Calculated properties

formula	space group	system	method	C44 [GPa]	Poisson's ratio (Voigt–Reuss–Hill average)	longitudinal sound velocity v_l (polycrystalline) [km/s]	transverse acoustic velocity v_T in polycrystalline form [km/s]	Debye temperature from elastic wave velocities [K]
ScPt6Cd	#123	constrained to the ScPt6Zn lattice	SevenNet-l3i5 (machine-learned potential)	92.04	0.357	4.387	2.069	276.6
ordered Cd0.75Hg0.25S0.5Te0.5	#160	-	Stillinger-Weber (force field)	23.14	0.290	3.612	1.963	212.0